Computed values

Q: What does HSE give for an interstitial ruthenium atom (Ruᵢ) in monoclinic HfO₂ in P2₁/c (net spin 1 μB at charge +1 and 0 μB at charge 0) (remark: such values missed their lab check)?
A: The E_rel (q = +1, from the q = 0 geometry) is 0.91 eV, the Huang–Rhys factor for lattice relaxation after the charge-state change 0 → +1, evaluated in charge state +1 is 27, the ħΩ (charge +1, +1/0 configuration coordinate) is 27 meV, the E_rel (q = 0, from the q = +1 geometry) is 0.92 eV, the Huang–Rhys factor for lattice relaxation after the charge-state change +1 → 0, evaluated in charge state 0 is 27 and the ħΩ (charge 0, +1/0 configuration coordinate) is 27 meV.